Simulation summary

We ran r2SCAN on α-Ti$_3$Au (111) (t$_{film}$ = 7.0 Å) and found that its surface energy γ is 1.98 J m⁻².
We ran PET-OMAD-S (machine-learned potential) on bismuth antimonide (11$\bar{2}$0) in R3m (t$_{film}$ = 4.5 Å) and found that its surface energy γ is 0.29 J m⁻².
When Al$_6$NbTa (010) in C2/m (t$_{film}$ = 9.6 Å) is calculated with r2SCAN (remark: doubtful: it includes the strain energy of another functional's geometry), the surface energy γ is 2.17 J m⁻².
We ran PBEsol on Cd$_2$AsCl (11$\bar{2}$0) in R3m (t$_{film}$ = 8.8 Å) and found that its surface energy γ is 0.15 J m⁻².
When Hg$_2$STe (11$\bar{2}$0) in R3m (t$_{film}$ = 8.8 Å) is calculated with PET-MAD-S 1.6 (machine-learned potential), the surface energy γ is 0.13 J m⁻².
We ran PET-MAD-S 1.6+D3(BJ) (machine-learned potential) on Ga$_2$PAs (11$\bar{2}$0) in P3m1 (t$_{film}$ = 3.9 Å) and found that its surface energy γ is 0.71 J m⁻².
We ran r2SCAN on RhRu$_2$ (001) in C2/m (t$_{film}$ = 12.3 Å) and found that its surface energy γ is 2.64 J m⁻².
We ran SCC-DFTB (tight binding) on elemental silicon-II (001) (t$_{film}$ = 6.6 Å) and found that its surface energy γ is 0.90 J m⁻². Experiment gives Si (Fd-3m) a surface energy of 1.23 J/m² ({111} implied).
We ran PET-OMat-S (machine-learned potential) on the (11-20) surface of In2AlNSb2 in P3m1 (8.3 Å film) and found that its surface energy γ is 0.13 J m⁻².
When a (0001)-oriented surface of akimotoite (magnesium metasilicate) in R$\bar{3}$ (t$_{film}$ = 18.3 Å) is calculated with TPSS (remark: doubtful: it includes the strain energy of another functional's geometry), the surface energy γ is 1.02 J m⁻².
We ran TPSS on zinc-blende aluminum monophosphide (110) (t$_{film}$ = 17.4 Å) (remark: doubtful: it includes the strain energy of another functional's geometry) and found that its surface energy γ is 0.92 J m⁻².
When Pd$_3$Co$_4$ (100) in C2/m (t$_{film}$ = 10.4 Å) is calculated with PBEsol, the surface energy γ is 2.28 J m⁻².
We ran PBE on the (001) surface of MgO in Fm-3m (12.5 Å film) (remark: doubtful: it includes the strain energy of another functional's geometry) and found that its surface energy γ is 0.76 J m⁻². Measurements on it find a surface energy of 1.15 J/m² (rock-salt, (001) face).
When Cd$_3$SSe$_2$ (100) in I$\bar{4}$m2 (t$_{film}$ = 8.6 Å) is calculated with revPBE (remark: doubtful: it includes the strain energy of another functional's geometry), the surface energy γ is 0.27 J m⁻².
We ran PBEsol+D3(BJ) on Bi$_2$Mg$_2$Ca (0001) in P$\bar{3}$m1 (t$_{film}$ = 22.8 Å) (remark: doubtful: it includes the strain energy of another functional's geometry) and found that its surface energy γ is 0.82 J m⁻².
When disilver carbonate (001) in P2$_1$/m (t$_{film}$ = 9.8 Å) is calculated with PBEsol, the surface energy γ is 0.34 J m⁻².
We ran PBE on VTiHfN$_3$ (11$\bar{2}$0) in P3m1 (t$_{film}$ = 9.2 Å) (remark: doubtful) and found that its surface energy γ is 2.23 J m⁻².
When ScGdSi$_2$ (010) in Amm2 (t$_{film}$ = 12.5 Å) is calculated with PET-OMat-S (machine-learned potential), the surface energy γ is 1.36 J m⁻².
We ran PBE on MoWTa (11$\bar{2}$0) in P3m1 (t$_{film}$ = 6.8 Å) and found that its surface energy γ is 3.01 J m⁻².
We ran MEAM (force field) on CuNi (110) in C2/m (t$_{film}$ = 9.5 Å) and found that its surface energy γ is 1.75 J m⁻².
We ran rev-vdW-DF2 on AgBaO$_2$ (001) in Cmcm (t$_{film}$ = 8.7 Å) (remark: doubtful: it includes the strain energy of another functional's geometry) and found that its surface energy γ is 0.64 J m⁻².
When the (100) surface of Al2O3 in Pbcn (10.6 Å film) is calculated with PBE, the surface energy γ is 1.30 J m⁻². Experimentally, Al2O3 (phase not stated) has a mean surface energy of 0.905 J/m² (face).
We ran PBE+D3 on Ga$_3$InAs$_3$Sb (010) in Cm (t$_{film}$ = 10.4 Å) (remark: doubtful: it includes the strain energy of another functional's geometry) and found that its surface energy γ is 0.64 J m⁻².
We ran PBEsol on the (100) surface of V2Al5 in P4/mbm (4.5 Å film) and found that its surface energy γ is 2.13 J m⁻².